DFT results

Within HISS, trigonal CGe$_{3}$Si$_{2}$ (space group P3m1, no. 156) is found to have a volume of 17.8 Å³ per atom. tetragonal ClCs$_{4}$I$_{4}$Tl (space group I4, no. 79) (uniaxial [100] strain of +1.6%) was studied in DFT (r2SCAN), where its volume equals 54.0 Å³ per atom.